LaSc(BO<sub>3</sub>)<sub>2</sub> (space group P2<sub>1</sub>, #4) / r2SCAN / ε<sub>inf</sub>: 3.70 / frequency of the lowest-lying optic mode at the zone centre: 64 cm^-1 / highest zone-centre phonon wavenumber with the longitudinal-optical (LO) correction: 1449 cm^-1
Li<sub>3</sub>YN<sub>2</sub> (space group Ia-3, #206) / r2SCAN / atomic volume: 11.9 Å^3/atom
KNa<sub>3</sub>Al<sub>4</sub>Te<sub>6</sub> (space group C2/m, #12), (0 0 1) surface / r2SCAN / surface energy: 0.36 J m-2
KRh<sub>6</sub>As<sub>4</sub> (space group P-6m2, #187) / LDA / formation enthalpy: -0.50 eV per atom
Bi<sub>2</sub>O<sub>2</sub>(SO<sub>3</sub>) (space group P1, #1), (1 0 0) surface / r2SCAN / surface energy: 0.47 J m-2
TiGe<sub>2</sub>O<sub>6</sub> (space group Pbcn, #60) / r2SCAN / atomic volume: 9.5 Å^3/atom
ThCu<sub>2</sub>Zn<sub>3</sub> (space group P6/mmm, #191), (0001) surface / RPBE / RPBE ΔE<sub>ads</sub>(*N): -0.46 eV
Th<sub>2</sub>MoN<sub>3</sub> (space group Immm, #71) / r2SCAN (remark: the magnetic order is undecided) / largest local moment: 0.24 μB / magnetic polarization J: 0.00 T / spin polarization ratio at the Fermi energy (absolute value): 0.00 % / FM stabilisation energy against the most favourable competing order: -4 meV per magnetic atom
Ni12In6TaTe12 (space group P21/m) / r2SCAN+rVV10 / formation enthalpy: -0.24 eV per atom
Zr<sub>5</sub>CN<sub>4</sub> (space group R-3m, #166), (01-18) surface / r2SCAN / surface energy: 1.94 J m-2
MgNi2O3 (space group P4/mmm) / HSE06 / calculated minimum direct band gap: 4.99 eV / ρ: 5.76 g/cc / signed distance to the hull of all other phases (positive above): 0 meV/atom
CaPd<sub>9</sub>Hg<sub>2</sub> (space group I4/mmm, #139), (1 1 6) surface / r2SCAN / work function: 4.46 eV
CaCuF<sub>4</sub> (space group I4/mcm, #140) / r2SCAN / ρ: 3.99 g/cc / signed distance to the hull of all other phases (positive above): -14 meV/atom / cohesive energy E<sub>c</sub>: 4.64 eV per atom
Ca4H5(NH)(NH2) (space group Cm) / r2SCAN / formation enthalpy: -0.68 eV per atom
CsKIn<sub>2</sub>F<sub>6</sub> (space group Cm, #8) / r2SCAN+rVV10 / formation enthalpy: -2.77 eV per atom
Lu<sub>4</sub>BiSb<sub>3</sub> (space group Pm-3m, #221) / r2SCAN / net magnetization: 0.00 Bohr magnetons per atom
Ti<sub>2</sub>ZnPb (space group Cmmm, #65) / r2SCAN / largest local moment: 1.06 μB / magnetic polarization J: 0.00 T / spin polarization ratio at the Fermi energy (absolute value): 0.00 % / FM stabilisation energy against the most favourable competing order: -26.5 meV per magnetic atom
TlAlS<sub>2</sub> (space group C2/c, #15) / r2SCAN+rVV10 / atomic volume: 24.5 Å^3/atom
W<sub>7</sub>Rh<sub>2</sub>Ga (space group P4/mmm, #123) / r2SCAN / calculated E<sub>gap</sub>: 0.00 eV
Rb<sub>4</sub>La<sub>4</sub>HfOsTa<sub>6</sub>O<sub>28</sub> (space group Cm, #8) / r2SCANh / net magnetization: 0.00 Bohr magnetons per atom
Ga<sub>12</sub>SbAs<sub>2</sub>P<sub>9</sub> (space group I222, #23) / r2SCAN+rVV10 / ρ: 4.55 g/cc / signed distance to the hull of all other phases (positive above): 19 meV/atom / cohesive energy E<sub>c</sub>: 3.68 eV per atom
Cu<sub>2</sub>Bi<sub>4</sub>Te (space group R-3m, #166) / r2SCAN+rVV10 / ρ: 8.69 g/cc / signed distance to the hull of all other phases (positive above): 142 meV/atom / cohesive energy E<sub>c</sub>: 2.92 eV per atom / density of states at the Fermi energy: 0.10 per eV per atom
SrNdScGeO6 (space group Pc) / r2SCAN / atomic volume: 12.0 Å^3/atom
AgAuSc<sub>2</sub>O<sub>4</sub> (space group P2/c, #13), (1 2 -3) surface / r2SCAN+rVV10 / surface energy: 1.28 J m-2
Ba<sub>2</sub>Y<sub>2</sub>O<sub>5</sub> (space group C2/m, #12) / r2SCAN / B<sub>0</sub>: 107 GPa
Na<sub>2</sub>Pb<sub>2</sub>TeSe<sub>2</sub> (space group R-3m, #166) / r2SCAN+rVV10 / atomic volume: 29.0 Å^3/atom
Li<sub>4</sub>BaAs<sub>2</sub> (space group R-3m, #166), (10-14) surface / r2SCAN+rVV10 / surface energy: 0.73 J m-2
Ho<sub>2</sub>ScHfRe<sub>4</sub>Os<sub>4</sub> (space group P3m1, #156), (01-13) surface / r2SCAN / surface energy: 2.58 J m-2
tetragonal strontium stannate, (1 0 0) surface / r2SCAN / surface energy: 1.36 J m-2
Ba<sub>4</sub>SiTe<sub>2</sub> (space group I-42d, #122) / HSE06 / calculated minimum direct band gap: 1.06 eV / calculated band gap including spin-orbit coupling: 1.04 eV
HgZn<sub>17</sub>PdTe<sub>18</sub> (space group Pmn2<sub>1</sub>, #31), (0 1 0) surface / the study of adsorption in HSE06+D4 (starting from r2SCAN's structures) / E<sub>ads</sub>(O) from HSE06+D4: 2.16 eV / E<sub>ads</sub>(S) from HSE06+D4: 0.42 eV / E<sub>ads</sub>(O) − E<sub>ads</sub>(S) (HSE06+D4): 1.74 eV
tetragonal LiLuY2Al2Hf2O12 (space group I-42d) / HSEsol / atomic volume: 11.6 Å^3/atom